| Formula | Space group | Case | Method | Result |
|---|---|---|---|---|
| W2AuPd3 | Pmm2 | - | DFT-r2SCAN | longest Pd bond length in the first coordination shell 2.853 angstrom |
| CsKPdCl4 | Pmmm | -1.5% biaxial strain in the (001) plane | DFT-r2SCAN | longest Pd bond length in the first coordination shell 2.319 angstrom; ε⊥ (normal to the (001) plane) 0.934 % |
| PdGeS4 | P2/m | at 4 GPa | r²SCAN+rVV10 | longest Pd bond length in the first coordination shell 2.368 angstrom; ΔV/V0 -8.561 % |
| Pd3Cu5 | Cmmm | +0.8% uniaxial strain along [001] | DFT-r2SCAN | longest Pd bond length in the first coordination shell 2.777 angstrom; average transverse strain -0.344 % |